With r2SCAN, we obtain for Au2CuInSn4 (P2/m) (ε_[100] = +2.25%, uniaxial) a longest center-to-vertex distance in the In coordination polyhedron of 3.224 Å and a mean transverse normal strain of -0.772 %.
With r2SCAN, we obtain for Ag2Cu3InSn2 (Pm) (at 4.5 GPa) a longest center-to-vertex distance in the In coordination polyhedron of 3.068 Å and a ΔV/V0 of -4.567 %.